Calculated properties

Nb(CH3)3Cl2_ad → Nb(CH3)2Cl2_ad + CH3_ad on Cl-precovered NbSi2(10-12) (Si-term., 7.8 Cl_ad/nm²), in-plane cell area 1.53 nm² by harmonic transition-state theory on optB88-vdW//rev-vdW-DF2 (remark: the same calculation in rev-vdW-DF2 missed its lab check on clean surfaces' barriers; the surface itself rearranges; an adsorbed state may be short-lived; the layer has a lower arrangement that the search missed; DFT didn't follow the whole path; may be too fast, as any rise to the separated fragments isn't counted) -> log10 k_fwd (s⁻¹) at 200 °C 4.6, log10 k_fwd (s⁻¹) at 300 °C 5.9, log10 k_fwd (s⁻¹) at 400 °C 6.8
surface-fluorinated monoclinic HfO2(001) bearing 7.6 bridging fluorine atoms per square nanometer, C atom (bonded to 2 H and C) of intact adsorbed C2H4, adsorbed at a surface density of 0.95 × 10¹⁴ per cm² by r2SCAN+rVV10 (remark: one of several forms of this termination; the surface is metastable, as it has a lower form) -> bond length d(C-H) 1.08 Å, internuclear distance of the carbon-carbon bond 1.33 Å, perpendicular height above the outermost heavy atom of the adsorbate-free substrate 1.9 Å
α-Al2O3 in R-3c, C on Al's site next to Cl on O's site, charge +1, spin 1/2, about C1 symmetry, nucleus: Al with 6 O at 1.83 to 1.97 Å, 2.71 Å from the atom with the most spin by PBEsol on HSE06 geometries -> ²⁷Al CQ 2.08 MHz, Voronoi atomic spin population ρ 0.012 electrons
B diffusion along the Σ9 (114)[1-10] symmetric tilt grain boundary in fcc Rh by DFT (r2SCAN) (remark: this method missed its lab check) -> E(substitutional B) − E(most stable B state there) 1.09 eV, relative energy of interstitial B, referenced to the most stable B state there 0.00 eV